DFT results

Formula & Symmetry & Functional & Result \\
\hline
lithium barium arsenide LiBaAs & P-6m2, hexagonal & DD-r2SCANH with spin-orbit coupling & calculated VBM–CBM gap 1.49 eV \\
La2CuRuO6 & P-1 & DFT (r2SCAN) & mass density 7.16 g/cc; signed distance to the hull of all other phases (positive above) 37 meV/atom; E$_{coh}$ 5.89 eV atom⁻¹ \\
Co6AsP2 & Amm2 & DFT (r2SCAN) & calculated VBM–CBM gap 0.00 eV \\
Fe2RhAu2 & I4/mmm & DFT (r2SCAN) & G-modulus 32 GPa; modulus of elasticity 91 GPa \\